Calculated properties

the aqueous oxidation of the Si-Si bond of Si(OH)3-SiH3 (a cluster model of silicon) by H2O2 (2 further explicit waters, etchant at 1 mol/L, multistep oxidation) was studied in ωB97M-V/C-PCM//B3LYP-D4 (remark: this method missed its lab check; the change with temperature is unreliable), where its common logarithm of the transition-state theory (TST) rate per bond per second in 1 molar etchant at 80 °C equals -2.2.